InSb (F-43m), in shear on (111) along [-1-12], other stresses relaxed by r2SCAN meta-GGA → smallest indium–antimony separation at maximum stress between atoms that were neighbours at zero strain 2.8 Å, maximum In–Sb bond length at peak stress (bonds as defined in the unstrained crystal) 2.96 Å